{"formula": "oxygen vacancy (V_O) close to the interface between amorphous Al2O3 and amorphous SiO2", "case": "2.6 Å into the amorphous Al2O3 from interface 1", "xc": "TASK", "remark": "one site in one model; the same calculation in HSE06 missed its lab check", "ε(+1/0) − E_VBM, a-Al2O3 [eV]": 3.44, "ε(0/-2) − E_VBM, a-Al2O3 [eV]": 5.00}
{"formula": "interstitial Pt in amorphous Si3N4", "case": "charge -1, Fermi level at mid-gap, mean over cells' lowest sites", "xc": "DD-PBE0 on r2SCAN geometries", "remark": "not checked against measurements; a learned potential made the glass; the guest binds to a flaw of the glass in some cells; charge or spin leaves the guest in some cells; the glass settled further in some cells", "E_sol (ref. free Pt atom) [eV]": -2.88}
{"formula": "zinc-blende GaAs", "case": "complex formed by a silicon-for-arsenic substitution and a sulfur-for-arsenic substitution, charge 0, atom: Si with 4 Ga at 2.37 to 2.39 Å, part of the defect", "xc": "HSE06 ΔSCF on r2SCAN geometries", "remark": "such values missed their lab check; one k-point can split like atoms by about 0.3 eV; the frozen core may make Si's shifts 10 to 20% too large", "ΔE_B(Si 2p) relative to Si_Ga (q = +1) [eV]": -2.74}
{"formula": "a-InGaZnO (In:Ga:Zn = 2:3:1)", "case": "O atom (neighbours Ga at 1.82 Å (which has 4 O), In at 2.05 Å (5 O), In at 2.15 Å (6 O); 1.91 Å from the defect) at an O vacancy (charge +2; the missing O was bonded to 2 In, 1 Ga and 1 Zn; nearest metals In at 2.3 Å, In at 2.6 Å, Zn at 2.7 Å, Ga at 2.7 Å and In at 3.4 Å), 1 eV broadening, energy scale calibrated to ZnO's measured peak", "xc": "r2SCAN with a full core hole", "remark": "such values missed their lab check; a learned potential made the glass", "energy position of peak 5 of 5 in the O K-edge X-ray absorption near-edge structure [eV]": 544.5}
{"formula": "polar orthorhombic (Pca21) ZrO2 with Ce on 12.5% of the cation sites", "case": "(001) film at -2% biaxial strain, one quasi-random Zr28Ce4O64 cell, lowest unconstrained path found for polarization reversal in 32 formula units", "xc": "HSE06 on r2SCAN+rVV10 geometries", "remark": "not checked against measurements", "activation barrier for ferroelectric switching [meV per formula unit]": 18.3}
{"formula": "wurtzite GaN", "sg": "P63mc", "case": "complex formed by a cadmium-for-gallium substitution and a calcium-for-gallium substitution, charge -1, spin 1/2, about Cs symmetry, nucleus: Ca with 4 N at 2.21 to 2.25 Å, part of the defect, 2.24 Å from the atom with the most spin", "xc": "PBEsol on HSE06 geometries", "remark": "the isotropic part lacks core polarization", "isotropic ⁴³Ca hyperfine coupling a [MHz]": 0.32, "anisotropic ⁴³Ca hyperfine constant b (A∥ = a + 2b) [MHz]": -4.58}
{"formula": "α-quartz SiO2(10-10) with 7.6 vicinal silanols per nm²", "case": "etch step (*O)2SiF2 + Cl2(g) → (*O)SiClF2 + *OCl (Cl2 breaking the Si-O back bond; once the site has reacted with 1 HF), 1.31 nm² cell", "xc": "r2SCAN+rVV10", "remark": "not checked against measurements", "E_ads of the reactant (negative if bound) [eV]": -0.38, "reaction energy ΔE_r (product relative to isolated reactants) [eV]": 1.93, "reaction energy ΔE at the best site identified (product minus isolated reactants) [eV]": 1.64}
{"formula": "monoclinic HfO2", "case": "complex formed by a zirconium-for-hafnium substitution and an yttrium-for-hafnium substitution, charge +1, spin 1, about C1 symmetry, nucleus: O with 3 Hf at 2.08 to 2.36 Å and 1 O at 2.27 Å, 2.67 Å from the atom with the most spin", "xc": "r2SCAN on HSE06 geometries", "¹⁷O quadrupolar coupling constant C_Q [MHz]": -6.17, "spin density integrated over the atom's Voronoi cell [electrons]": 0.493}
{"formula": "Pt2Al3", "sg": "P-3m1", "case": "interstitial N, having pushed one Pt off its site", "xc": "PBEsol + defect scattering theory", "remark": "not checked against measurements; less reliable, as a host atom has left its site; spin-orbit coupling would change it", "direction-averaged residual resistivity per atomic percent in the dilute limit [μΩ cm per at.%]": 42.6}
{"formula": "cubic GaP", "case": "germanium-for-phosphorus substitution, charge 0, spin 1/2, about C1 symmetry, nucleus: P with 4 Ga at 2.36 to 2.39 Å, 3.8 Å from the atom with the most spin", "xc": "r2SCAN on HSE06 geometries", "remark": "sensitive to the k-mesh; the isotropic part lacks core polarization", "A_iso(³¹P) [MHz]": 43.5, "dipolar ³¹P hyperfine coupling T (A∥ = A_iso + 2T) [MHz]": 21.6}
{"formula": "Co1 Si1", "sg": "P213", "case": "isolated 0.62 nm thick (110) slab, 12 atomic layers, both faces Si-terminated and cut 0.58 Å above the next Co/Si layer, with 3.7 N atoms/nm² adsorbed in an ordered layer on the top face", "xc": "RPBE on rescaled r2SCAN geometries", "remark": "not checked against measurements", "energy of adsorption per nitrogen atom from 1/2 N2, negative when bound, neglecting zero-point vibrations [eV]": 0.47}
{"formula": "Bi3SbTe6", "sg": "R-3m", "case": "interstitial Mg, an ordered alloy, with the pure elements as reservoirs", "xc": "HSE", "remark": "a lower state may be missing; not checked against measurements", "defect formation energy at mid-gap [eV]": -1.06, "q minimizing the formation energy E_f(q) at E_F = E_g/2 above the VBM [e]": 2, "formation energy in the +2 charge state with the Fermi level at the valence band maximum [eV]": -1.78}
{"formula": "abstraction reaction IrH(PF3)4 + NH2 → Ir(PF3)4 + NH3 in the gas phase", "xc": "ωB97X-D3(BJ)", "ΔS‡ (298 K, 1 bar, doublet path, vs. separated reactants) [J/(mol K)]": -139.8, "ΔE_ZPE (doublet TS minus separated reactants) [kJ mol⁻¹]": 4.7}
{"formula": "hydrogen-passivated (2×1) reconstruction of the germanium (001) surface, outside the reaction site", "case": "reaction SiH2Cl* + H* → SiH2* + HCl(g) (elimination from an adsorbed fragment; the group's Cl leaves with the other site's H) at the two atoms of one dimer (Ge-SiH2Cl and Ge-H), 2.56 nm² cell", "xc": "r2SCAN+rVV10", "remark": "not checked against measurements; the path's product lies well above the lowest", "energy change of reaction, final state = separated products [eV]": 2.66, "reaction energy, final state = products on the surface before desorption [eV]": 2.39, "product desorption energy [eV]": 0.26}
{"formula": "gas-phase protolysis SiH(CH3)3 + CH3C(O)OH → SiH(CH3)2(OC(CH3)(O)) + CH4", "xc": "ωB97M-V//ωB97X-D3(BJ)", "remark": "this method missed its lab check on activation energies", "activation enthalpy at 298 K relative to the separated reactants on the singlet surface [kJ mol⁻¹]": 152.9}
{"formula": "AlN(0001) with three NH2 and one NH3 per four outermost Al atoms, one on each", "case": "surface N atom (bonded to 2 H, and to C of the adsorbate; accepting an H bond from N, donating an H bond to N; 1.8 Å above the adsorbate-free surface's top heavy atom) beside reacted CO2 (turned into CH2NO2 (with NH2 from the slab, on Al)), coverage 1.00 per nm²", "xc": "r2SCAN ΔSCF on r2SCAN+rVV10 geometries", "remark": "its lab check passed, but had no case like this; the slab has an unscreened polarization field; the slab's own field lowers the top's lines by roughly 0.55 eV against the substrate's; other products may be lower", "N 1s binding energy (referenced to the vacuum level of the adsorbate-free surface, calibrated to one measured line) [eV]": 403.63, "N 1s chemical shift referenced to the substrate's own N 1s line [eV]": 2.93, "N 1s XPS shift due to initial-state effects, measured from the substrate's own peak [eV]": 1.61}
{"formula": "oxygen vacancy (V_O) close to the interface between amorphous HfO2 and amorphous SiO2 (model 2)", "case": "5.3 Å into the amorphous SiO2 from interface 1, total charge 0, reaction: Si-Si + HF → Si-F + H-Si", "xc": "r2SCAN+rVV10 + transition-state theory with a kT/h prefactor", "remark": "one path at one site in one model; not checked against measurements", "log10 of the forward rate constant (s⁻¹) from the ZPE-corrected barrier at 125 °C": -0.8, "log10 of the forward rate constant (s⁻¹) from the ZPE-corrected barrier at 400 °C": 5.0, "base-10 logarithm of the reverse rate constant (s⁻¹) including zero-point energy at 125 °C": -28.4, "base-10 logarithm of the reverse rate constant (s⁻¹) including zero-point energy at 400 °C": -11.3}
{"formula": "amorphous-phase Si4O5N2", "case": "reaction Si-N + H2 → Si-H + H-N of one molecule with one Si-N bond, at one 1.73 Å bond picked as typical, with the attacked Si bonded to 2 O and 2 N, and the leaving N to 3 Si at angles of 131° and 131° to the bond", "xc": "r2SCAN+rVV10", "remark": "a learned potential made the glass; the attacked bond doesn't fully break", "zero-point vibrational energy correction to the reaction energy (isolated molecule and bare glass as reactants) [eV]": 0.28}
{"formula": "reaction of H2SO4 with In(OH)2(H2O)–AsH2 (model compound for InAs) that cleaves the In–As linkage in aqueous solution", "case": "3 further explicit waters, etchant at 1 mol/L, its parts already together, a path on which the metal first binds the new group", "xc": "ωB97M-V/C-PCM//B3LYP-D4", "remark": "this method missed its lab check; the vibrations don't confirm a saddle; includes the metal's uptake of water; the metal may hold too few waters", "relative Gibbs energy of TS1 (In-O formation, 25 °C, separated reactants taken as zero) [kJ mol⁻¹]": -88.4}
{"formula": "gaseous ScCp2(SiH3)", "case": "name: bis(cyclopentadienyl)(silyl)scandium", "xc": "ωB97M-V//ωB97X-D3(BJ)", "Sc 3d character of the excess-electron orbital in the relaxed anion [%]": 64, "C 2p character of the excess-electron orbital in the relaxed anion [%]": 12, "Sc 4s character of the excess-electron orbital in the relaxed anion [%]": 10, "excess-electron orbital weight outside the occupied free-atom shells (relaxed anion) [%]": 13, "r_rms of the extra electron's orbital in the relaxed anion [Å]": 1.7}
{"formula": "SiH3(NMe2) adsorbed on bare monoclinic WO3(001)", "case": "coverage 0.92 per nm², intact", "xc": "r2SCAN+rVV10", "remark": "at best metastable, as a reacted form is lower in r2SCAN+rVV10", "adsorbate net charge from Bader analysis [e]": 0.14, "adsorption-induced vacuum level shift [eV]": -0.60}
{"formula": "4H-SiC slab with SiO2-covered polar surfaces", "case": "C atom (bonded to 4 Si at 1.79 to 1.86 Å; 2.8 Å from the defect's centre; 1.6 Å into the 4H-SiC from the interface at the Si face (0001) of 4H-SiC) at interstitial H (charge 0; spin moment 1 μB; 1.2 Å into the amorphous SiO2 from the interface at the Si face (0001) of 4H-SiC) in a stack", "xc": "r2SCAN ΔSCF on HSE06 geometries", "remark": "atoms' shifts narrowly missed their lab check; one small model of the interface; the mean of any spin-split line", "C 1s core-level shift (CLS) referenced to the average binding energy inside the 4H-SiC with the defect absent [eV]": -0.71}
{"formula": "Hf-site Ga near the a-HfO2/a-In3GaZn2O8 interface", "case": "1.4 Å into the amorphous HfO2 from interface 1, at a site bonded to 6 O", "xc": "HISS", "remark": "one site in one model; the same calculation in HSE06 missed its lab check", "ε(0/-1) − E_VBM, a-In3GaZn2O8 [eV]": 0.76}
{"formula": "tungstenite (WS2)", "sg": "P63/mmc", "case": "complex formed by a nitrogen-for-sulfur substitution and a carbon-for-sulfur substitution, 2H polytype, at the measured lattice, charge -1, C3v symmetry", "xc": "r²SCAN", "length of the defect's C-N bond [Å]": 1.659, "total spin moment m_spin [Bohr magnetons]": 0}
{"formula": "an α-In2Se3-type monolayer of In2SeTe2 (Se-In-Te-In-Te from the bottom)", "case": "the polar form is the one with its fourfold metal below, in the reversed form with its fourfold metal above, on the polar form's lattice", "xc": "r2SCAN+rVV10", "remark": "not checked against measurements", "valence band edge relative to the vacuum level above the top surface (at 0.09 of the distance from Γ to M) [eV]": -4.770, "CBM energy at the Γ point referenced to the top-surface vacuum level [eV]": -3.784}
{"formula": "a-InGaZnO (In:Ga:Zn = 1:1:4)", "case": "Zn atom (bonded to 3 O; to 4 O without the defect; 2.24 Å from the defect) at an O vacancy (charge 0; the missing O was bonded to 1 Ga and 2 Zn; nearest metals Ga at 1.5 Å, Zn at 1.7 Å, Zn at 2.2 Å, Zn at 3.1 Å and Zn at 3.2 Å)", "xc": "LAK on r2SCAN geometries", "remark": "such values missed their lab check; a learned potential made the glass", "C_Q (e²qQ/h) of ⁶⁷Zn [MHz]": 40.3}
{"formula": "S2 Sn1", "sg": "P-3m1", "case": "cleavage along the (0001) plane, 1T polytype, cut between atomic planes 3.03 Å apart, with S outermost on both sides", "xc": "r2SCAN+rVV10", "remark": "on a k-mesh that may miss the band edges", "calculated energy gap E_g after rigid separation to a large distance [eV]": 1.90}
{"formula": "amorphous InGaO_x (In/Ga = 1/1)", "case": "O atom (bonded to 2 In and 2 Ga; to 3 In and 1 Ga without the defect; 2.70 Å from the defect) at interstitial H (charge -1; as H on metal; nearest metals In at 1.8 Å, In at 2.1 Å, Ga at 2.7 Å, In at 3.2 Å and Ga at 3.4 Å)", "xc": "r²SCAN", "remark": "not checked against measurements; a learned potential made the glass; usually not the lowest form at this charge; includes a lasting rearrangement of the glass; without the cell's charged background, about 0.2 eV higher per unit of positive charge; with the core hole its sign may differ", "initial-state O 1s core-level binding energy shift relative to the O average in the defect-free film [eV]": -0.33, "O 1s binding energy shift in the initial-state approximation, relative to the same atom without the defect [eV]": -0.24}
{"formula": "interstitial N in the subsurface region of the Mo/Si-terminated tetragonal MoSi2(110) surface", "case": "1.9 N atoms/nm², most stable site up to 2.15 Å deep", "xc": "rev-vdW-DF2", "remark": "this method missed its lab check on pure metals; a host atom moved far off its site", "absorption energy of N relative to NH3(g) − 3/2 H2(g) (negative = exothermic) [eV]": 1.54, "relative energy vs. surface N [eV]": 1.98}
{"formula": "cleavage of the Hf-O bond in HfF3-OSi(OH)3 (a model cluster for Hf silicate) by aqueous HF", "case": "3 further explicit waters, etchant at 1 mol/L, a path on which the metal first binds the new group", "xc": "r2SCAN-D4/SMD//B3LYP-D4", "remark": "this method missed its lab check; in ωB97M-V/SMD it lies below a neighboring minimum, so is no barrier from that side; includes the metal's uptake of water; the metal may hold too few waters; forms with a further bridge, which can be much lower, were left out", "ΔG‡(TS2, H transfer) measured from the separated reactants at 25 °C [kJ mol⁻¹]": -92.9}
{"formula": "amorphous-phase GeO2", "case": "reaction Ge-O + HBr → Ge-Br + H-O of one molecule with one Ge-O bond, lowest found in a search over such bonds", "xc": "r2SCAN on r2SCAN+rVV10 geometries", "remark": "the same calculation in r2SCAN+rVV10 missed its lab check on reaction energies; a learned potential made the glass; the attacked bond doesn't fully break", "overall reaction energy from the free gas molecule and guest-free glass to the product (negative if downhill) [eV]": -0.82}
{"formula": "Pca21-phase Hf0.5Zr0.5O2 with calcium on 3.12% of its cation sites, 1.56% of its O sites vacant to compensate and a further 1.56% vacant without compensation", "case": "stress-free, one quasi-random Zr16Hf15CaO62 cell, single domain, axis 1 the long one and 3 along the polarization as counted from fluorite", "xc": "DFT-LDA", "remark": "not checked against measurements", "C44 [GPa]": 83, "C55 [GPa]": 86, "C66 [GPa]": 121}